{"compound": "amorphous InGaZnO4 of low density (5.53 g/cm³)", "system": "Ga atom (bonded to 4 O; 3.33 Å from the defect) at interstitial H (charge -1; as H on metal; nearest metals Ga at 1.5 Å, Ga at 2.5 Å, Zn at 2.8 Å, Ga at 3.3 Å and Ga at 3.4 Å)", "method": "r²SCAN", "remark": "not checked against measurements; a learned potential made the glass; usually not the lowest form at this charge; includes a lasting rearrangement of the glass; without the cell's charged background, about 0.2 eV higher per unit of positive charge; with the core hole its sign may differ", "ΔEB(Ga 1s, initial state) with respect to the pristine-film Ga average [eV]": -0.05, "initial-state Ga 1s core-level binding energy shift relative to the same atom in the defect-free structure [eV]": -0.02}